Computed values

Ti₄GeN₃ in P6₃/mmc by r²SCAN → heat of formation -1.62 eV/atom
InNbF₈ in Cmmm by r2SCAN+rVV10 → net magnetization 0.00 μ_B/atom
Sr3V2MoGe3 in Pmma by r²SCAN → calculated band gap 0.00 eV
Hf3FeCo2N in Fd-3m by r²SCAN → volumetric mass density 12.20 g/cc, decomposition energy ΔE_d (compound minus competing phases) 26 meV atom⁻¹, atomisation energy per atom 6.20 eV/atom, DOS(E_F) 0.46 per eV per atom